Calculated properties

tetragonal CuAlS$_{2}$(110)/hexagonal CdS(11$\bar{2}$0) heterostructure
functional: r2SCAN+rVV10 with HSE06 band edges
valence-band offset (CuAlS$_{2}$ minus CdS): 0.845 eV
conduction-band offset (CuAlS$_{2}$ minus CdS): 1.79 eV

perovskite CaSnO$_{3}$(001)/mullite-type Bi$_{2}$Al$_{4}$O$_{9}$(010) heterostructure
functional: r2SCAN+rVV10 with HSE06 band edges
valence-band offset (CaSnO$_{3}$ minus Bi$_{2}$Al$_{4}$O$_{9}$): -0.877 eV
conduction-band offset (CaSnO$_{3}$ minus Bi$_{2}$Al$_{4}$O$_{9}$): -0.529 eV

cubic GaAs(110)/orthorhombic BaPdS$_{2}$(010) heterostructure
functional: r2SCAN+rVV10 with HSE06 band edges
valence-band offset (GaAs minus BaPdS$_{2}$): 1.02 eV
conduction-band offset (GaAs minus BaPdS$_{2}$): 1.12 eV

C2/c BiVO4(110) on C2/c GdNbO4(110), fit 2
functional: r2SCAN+rVV10 with HSE06 band edges
remark: 4f levels left out
valence-band offset (BiVO$_{4}$ minus GdNbO$_{4}$): 0.972 eV
conduction-band offset (BiVO$_{4}$ minus GdNbO$_{4}$): -1.08 eV

cubic SrCl$_{2}$(111)/tetragonal KInTe$_{2}$(100) heterostructure
functional: r2SCAN+rVV10 with HSE06 band edges
valence-band offset (SrCl$_{2}$ minus KInTe$_{2}$): -2.50 eV
conduction-band offset (SrCl$_{2}$ minus KInTe$_{2}$): 2.54 eV

orthorhombic CaCl$_{2}$(010)/tetragonal SrHCl(001) heterostructure
functional: r2SCAN+rVV10 with HSE06 band edges
valence-band offset (CaCl$_{2}$ minus SrHCl): -1.37 eV
conduction-band offset (CaCl$_{2}$ minus SrHCl): 0.634 eV

cubic Xe(110)/orthorhombic Ca$_{2}$Si(011) heterostructure
functional: r2SCAN+rVV10 with HSE06 band edges
valence-band offset (Xe minus Ca$_{2}$Si): -5.95 eV
conduction-band offset (Xe minus Ca$_{2}$Si): 0.343 eV

tetragonal Pb$_{2}$ZrTiO$_{6}$(110) [perovskite (100)]/trigonal BaMg$_{2}$Bi$_{2}$(0001) heterostructure
functional: r2SCAN+rVV10 with HSE06 band edges
valence-band offset (Pb$_{2}$ZrTiO$_{6}$ minus BaMg$_{2}$Bi$_{2}$): -3.31 eV

I-42d CuBSe2(101) on I4mm BaSrTi2O6(100) [perovskite (110)]
functional: r2SCAN+rVV10 with HSE06 band edges
valence-band offset (CuBSe$_{2}$ minus BaSrTi$_{2}$O$_{6}$): 2.52 eV
conduction-band offset (CuBSe$_{2}$ minus BaSrTi$_{2}$O$_{6}$): 1.56 eV

cubic SrS(100)/monoclinic ZrSe$_{3}$(001) heterostructure
functional: r2SCAN+rVV10 with HSE06 band edges
valence-band offset (SrS minus ZrSe$_{3}$): 0.277 eV
conduction-band offset (SrS minus ZrSe$_{3}$): 2.75 eV

cubic RbBr(100)/tetragonal BaS$_{3}$(100) heterostructure, coincidence cell 2
functional: r2SCAN+rVV10 with HSE06 band edges
valence-band offset (RbBr minus BaS$_{3}$): -1.41 eV
conduction-band offset (RbBr minus BaS$_{3}$): 1.49 eV

R-3m YOF(0001) on R-3m Cs2O(0001)
functional: r2SCAN+rVV10 with HSE06 band edges
valence-band offset (YOF minus Cs$_{2}$O): -5.30 eV
conduction-band offset (YOF minus Cs$_{2}$O): -0.904 eV

cubic GaP(110)/cubic BeS(110) heterostructure
functional: r2SCAN+rVV10 with HSE06 band edges
valence-band offset (GaP minus BeS): 1.52 eV
conduction-band offset (GaP minus BeS): -0.350 eV

orthorhombic Zn$_{2}$SnO$_{4}$(011) [spinel (111)]/cubic ZnGa$_{2}$O$_{4}$(111) heterostructure, coincidence cell 2
functional: r2SCAN+rVV10 with HSE06 band edges
valence-band offset (Zn$_{2}$SnO$_{4}$ minus ZnGa$_{2}$O$_{4}$): -0.564 eV
conduction-band offset (Zn$_{2}$SnO$_{4}$ minus ZnGa$_{2}$O$_{4}$): -2.17 eV

P63mc BeO(11-20) on Fm-3m Mg2Si(110), fit 2
functional: r2SCAN+rVV10 with HSE06 band edges
valence-band offset (BeO minus Mg$_{2}$Si): -4.99 eV
conduction-band offset (BeO minus Mg$_{2}$Si): 4.07 eV

cubic NaBr(100)/tetragonal SrS$_{2}$(001) heterostructure, coincidence cell 2
functional: r2SCAN+rVV10 with HSE06 band edges
valence-band offset (NaBr minus SrS$_{2}$): -0.662 eV
conduction-band offset (NaBr minus SrS$_{2}$): 2.30 eV